First-principles data

VASP (mBJ) predicts that a 6-µm-thick 2H-BN drift layer doped to 1 × 10¹⁶ cm⁻³ (remark: an upper limit) has a log10 of the tunnelling current at breakdown of -20 A/cm².
band-to-band tunnelling in the simulated diode, from HSE06-matched PBE bands gives 0.5 µm of GaAs, doped to 1e15 cm⁻³ a log10 of the tunnelling current at breakdown of -10.8 A/cm².
Band-to-band tunnelling model with HSE06 gap and PBE momentum matrix elements gives 3C-BN (20 µm thick, doping 2.5e15 cm⁻³) (remark: an upper limit) a log10 of the tunnelling current at breakdown of -20 A/cm².
Band-to-band tunnelling model with HSE06 gap and PBE momentum matrix elements predicts that a 16-µm-thick wurtzite GaN drift layer doped at 4×10¹⁵ cm⁻³ (remark: an upper limit) has a log10 of the tunnelling current at breakdown of -20 A/cm².
band-to-band tunnelling in the simulated diode, from HSE06-matched PBE bands gives 1.1-micron-thick Ga$_{2}$AsP with 1E15/cm³ doping (remark: an upper limit) a log10 of the tunnelling current at breakdown of -20 A/cm².
VASP (PBE) gives 10 µm of 4H-C, doped to 2e15 cm⁻³ (remark: an upper limit) a log10 of the tunnelling current at breakdown of -20 A/cm².
Band-to-band tunnelling model with HSE06 gap and PBE momentum matrix elements predicts that a 20-µm-thick 2H-AlGaN$_{2}$ drift layer doped to 1.2 × 10¹⁶ cm⁻³ has a log10 of the tunnelling current at breakdown of -15.5 A/cm².
VASP (PBE) predicts that 1.5 µm of GeSi, doped to 1e15 cm⁻³ (remark: an upper limit) has a log10 of the tunnelling current at breakdown of -20 A/cm².
band-to-band tunnelling in the simulated diode, from HSE06-matched PBE bands predicts that 1.4-micron-thick Al$_{2}$Ga$_{2}$As$_{3}$P with 1E15/cm³ doping (remark: an upper limit) has a log10 of the tunnelling current at breakdown of -20 A/cm².
band-to-band tunnelling in the simulated diode, from HSE06-matched PBE bands predicts that 0.5 µm of In4AsP3, doped to 5e16 cm⁻³ has a log10 of the tunnelling current at breakdown of -2.60 A/cm².
Band-to-band tunnelling model with HSE06 gap and PBE momentum matrix elements gives 3C-SiC (11 µm thick, doping 7e15 cm⁻³) (remark: an upper limit) a log10 of the tunnelling current at breakdown of -20 A/cm².
VASP (PBE) gives 0.5 µm of Si, doped to 2e15 cm⁻³ (remark: an upper limit) a log10 of the tunnelling current at breakdown of -20 A/cm².
VASP (mBJ) predicts that a 20-µm-thick wurtzite BP drift layer doped at 2×10¹⁵ cm⁻³ (remark: an upper limit) has a log10 of the tunnelling current at breakdown of -20 A/cm².
Band-to-band tunnelling model with HSE06 gap and PBE momentum matrix elements predicts that 3C-GaInN$_{2}$ (20 µm thick, doping 2e15 cm⁻³) has a log10 of the tunnelling current at breakdown of -10.5 A/cm².
band-to-band tunnelling in the simulated diode, from HSE06-matched PBE bands gives 1 µm of AlGaAs2, doped to 1e15 cm⁻³ (remark: an upper limit) a log10 of the tunnelling current at breakdown of -20 A/cm².
Band-to-band tunnelling model with HSE06 gap and PBE momentum matrix elements predicts that a 20-µm-thick wurtzite BAs drift layer doped at 3.7×10¹⁵ cm⁻³ (remark: an upper limit) has a log10 of the tunnelling current at breakdown of -20 A/cm².
band-to-band tunnelling in the simulated diode, from HSE06-matched PBE bands gives 1.45-micron-thick Al$_{3}$GaSb$_{4}$ with 1E15/cm³ doping (remark: an upper limit) a log10 of the tunnelling current at breakdown of -20 A/cm².
Band-to-band tunnelling model with HSE06 gap and PBE momentum matrix elements predicts that a 8-µm-thick wurtzite Al$_{2}$GaInN$_{4}$ drift layer doped at 2×10¹⁵ cm⁻³ has a log10 of the tunnelling current at breakdown of -6.69 A/cm².